Calculated properties

DFT (r2SCAN) gives Ta2N3F in Amm2 a negative of the reaction energy with solid Cu of 0.00 eV per Cu atom and a first-stage gravimetric Cu uptake capacity of 0.0 %.
DFT (r2SCAN) gives Ti<sub>2</sub>Ga<sub>2</sub>O<sub>7</sub> in C2/m, monoclinic a negative of the reaction energy with solid Cu of 0.00 eV per Cu atom and a first-stage gravimetric Cu uptake capacity of 0.0 %.
DFT (r2SCAN) predicts that Co3Si5Sb in P-3m1 (remark: the crystal is unstable) has a negative of the reaction energy with solid Cu of 0.14 eV per Cu atom.
DFT (r2SCAN) predicts that HfY<sub>4</sub>N<sub>5</sub> in I4/m, tetragonal (remark: the crystal is unstable) has a negative of the reaction energy with solid Cu of 0.10 eV per Cu atom.